Measurements on GaP0.5As0.5 (alloy, F-43m) find a smallest direct gap of 2.04 eV (polycrystal, 1e+17 carriers per cm³, 300 K, electroreflectance). With PBE0, we obtain for As1 Ga2 P1 [P3m1] a computed direct band gap of 2.315 eV.
Calculations on I1 Lu1 P1 Tl1 [R3m] with HSE06@PBE yield a computed direct band gap of 3.028 eV.